DFT results

r²SCAN gives a (010) slab of alpha-sodium monouranate an ionization energy of 5.27 eV.
r²SCAN gives a (001) slab of pentaniobium trisilicide in I4/mcm a surface energy of 2.23 J/m2.